* methylated amorphous SiO2 (a model of SiOCH), with 2.8 Si-CH3 and 1.4 OH per nm², reaction O-[C3H9Si]* + TiBr4 → O-TiBr3* + [C3H9Si]Br at a full inhibitor layer of (dimethylamino)trimethylsilane (bound by SiMe3(NMe2) + H* → SiC3H9* + C2H7N; 0.7 per nm²), 1.45 nm² cell, gas at 10 Pa: transition-state theory on r2SCAN+rVV10 (remark: not checked against measurements; one patch of a glass that a learned potential made; the slab may have a lower form; with estimated vibrations) log10(net TOF / s⁻¹) at 250 °C, without competing reactions -13.4, log10(net TOF / s⁻¹) at 400 °C, without competing reactions -10.5, log10(net TOF / s⁻¹) at 550 °C, without competing reactions -8.5